Compound  Symmetry  Case  Functional  Remark  Result
zinc-blende AlAs  F-43m  interstitial F, charge -1  DFT-PBEsol  -  distance from F to each of its 2nd to 5th closest As neighbours 2.93 Å; radial force constant kr between F and each of the 2nd to 5th closest neighbouring As atoms 1.8 eV/Å²; distance between F and its 6th closest As neighbour 3.10 Å; spring constant along the line from fluorine to the 6th closest arsenic atom 1.0 eV/Å²
AlN  P6_3mc  Se_N at an a-type edge threading dislocation, Burgers vector 1/3⟨11-20⟩, line along [0001], glide plane (1-100), core structure: 4 ring, one defect per 10.0 Å of line  HSE06 on r²SCAN geometries  the same calculation in r2SCAN missed its lab check in Si; the clean core has a lower form, which was corrected for; the core shifts or is rebuilt, so it depends on the defects' spacing  defect–dislocation interaction energy at defect charge q = +1, with attraction counted as positive 3.38 eV; defect–dislocation interaction energy at defect charge q = 0, with attraction counted as positive 5.31 eV
P diffusion along the coincidence interface of Ru(0001) with O-terminated α-quartz SiO2(0001)  -  matched at 13:4 surface cells, rotated by 13.9°, SiO2 strained by -0.9% and -0.9%  DFT-r2SCAN  this method missed its lab check; an idealized interface  P–V pair migration energy along [2-1-10] (Ru sites) 2.58 eV; P–V pair migration energy along [01-10] (Ru sites) 2.58 eV; barrier to phosphorus migration by an interstitial or interstitialcy mechanism along [2-1-10] 2.67 eV; barrier to phosphorus migration by an interstitial or interstitialcy mechanism along [01-10] 2.67 eV
β-Si3N4(10-10) surface with 4.5 NH2 groups and 4.5 NH groups per nm²  -  etch step (*N)2SiF2 + HF(g) + HF(g) → (*N)SiF3 + *NH + HF(g) (HF breaking the Si-N back bond, with a second HF as the proton's relay; once the site has reacted with 1 HF), 1.32 nm² cell  HSE06-D3(BJ)//r²SCAN+rVV10 with a ωB97M-V cluster correction  not checked against measurements; a proton is already shared or passed in the adsorbed state  energy change on co-adsorbing the two unreacted molecules (negative means bound) -1.68 eV
amorphous 1:4:1 indium-gallium-zinc oxide  -  Ga atom (bonded to 4 O; 2.82 Å from the defect) at an O vacancy holding one H (charge +1; as H on metal; the missing O was bonded to 1 In, 2 Ga and 1 Zn; nearest metals Ga at 1.8 Å, In at 2.3 Å, Ga at 2.8 Å, Zn at 2.9 Å and Zn at 3.2 Å)  HSE06 on r²SCAN geometries  such values missed their lab check; a learned potential made the glass  NQCC C_Q for Ga-71 17.3 MHz
W-doped InGaZnO4 (R3m, 6.25% of Zn sites, 7.7×10²⁰ cm⁻³)  -  crystal with Ga and Zn in separate layers, periodic array of neutral dopants, at the undoped r2SCAN lattice, site symmetry 3m, no spin-orbit coupling  LAK on r²SCAN geometries  not checked against measurements  ratio of doped to pristine band group velocity at the Fermi level, with supercell folding corrected for 1; unfolded spectral weight at the Fermi wave vector kF 98 %; W band character at EF 0.9 %; projected weight of the undoped band on the atom to be replaced, at the Fermi surface 0.5 %
unsupported GaN(100) film (NaCl structure, Fm-3m, 8 cation layers)  -  2×2 cell, with 2 H2O taken up on each face per 36 Å² cell  r²SCAN+rVV10  not checked against measurements; only metastable; rough  E(triplet) − E(singlet) 1.8 eV
hydroxylated α-cristobalite SiO2(101) (single silanols, 4.9 OH/nm²)  -  reaction Y-O-H* + ZrCl4 → Y-O-ZrCl3* + HCl (next cycle's ligand exchange; following O-H* + YCp3 → O-Y(C5H5)2* + CpH and then O-Y(C5H5)2* + H2O → O-Y(C5H5)(OH)* + CpH and then O-Y(C5H5)(OH)* + H2O → O-Y(OH)2* + CpH; the grafted Y is bonded to three O and one OH of the surface), 1.63 nm² cell  r²SCAN+rVV10  a surface group had already gained or lost an atom, unlike in the equation; the starting fragment isn't quite the equation's  d(Zr–O) of the new bond in the product 1.83 Å